Calculated properties

At the PBE level, TaNb2TiO8 (Pm, #6) (+1.2% biaxial strain in the (010) plane) shows an average volume per atom of 12 A^3/atom.